First-principles data

We ran r²SCAN+rVV10 on polar o-ZrO2 with 6.25% of the cations replaced by Tm and 1.56% of the O sites left vacant as compensation (cell and ions relaxed to zero stress, single Zr30Tm2O63 SQS cell) and found that its average Bader charge per Tm atom is 2.20 e, its average Bader charge per Zr atom is 2.69 e and its average Bader charge per O atom is -1.35 e.